Calculated properties

| crystal | system | method | remark | ε_vert(+1→0) − E_VBM(a-InGaZnO4) [eV] | Franck-Condon shift in the final state of the +1 → 0 charge transition [eV] | ε_vert(0→+1) − E_VBM(a-InGaZnO4) [eV] | Franck-Condon shift in the final state of the 0 → +1 charge transition [eV] | ΔQ = (Σ mi ΔR_i²)^½ between charge states +1 and 0 [amu^½ Å] |
|---|---|---|---|---|---|---|---|---|
| oxygen vacancy near the a-SiO2/a-InGaZnO4 interface | 6.4 Å into the amorphous InGaZnO4 from interface 1, at a site bonded to 1 Ga + 1 In + 1 Zn | DFT-HSE06 | one site in one model; a metastable level; the glass itself may hold the carrier; this method missed its lab check; includes rebonding | 3.17 | 0.99 | 0.82 | 1.36 | 7.6 |